tetragonal (P42/nmc) ZrO2:Mg with Mg at a cation-site fraction of 6.25% and compensating V_O at an O-site fraction of 3.12%, clamped to the polar phase's (111) plane at -2% biaxial strain, in its own lowest orientation, one quasi-random Zr30Mg2O62 cell; HSE06 on r2SCAN+rVV10 geometries (remark: the same calculation in r2SCAN+rVV10 missed its lab check); energy relative to the antipolar Pbca film -4.3 meV per formula unit